compound; symmetry; system; functional; remark; result
AgCd; Fd-3m; -; PET-OMat-S (machine-learned potential); without LO-TO splitting; highest zone-center phonon 125 cm-1
Ca2TiSnO6; P4mm, #99; same cell size and shape as Pb2TiSnO6; DFT-r2SCAN; doubtful; hole mass (harmonic mean over directions) 1.623 m_e